| Crystal | Functional | ΔE<sub>f</sub> [eV/atom] | measured |
|---|---|---|---|
| indium(III) antimonide-I | HSE06, corrected for spin-orbit coupling | -0.23 | formation enthalpy -30.5 kJ/mol (cubic, 298 K) |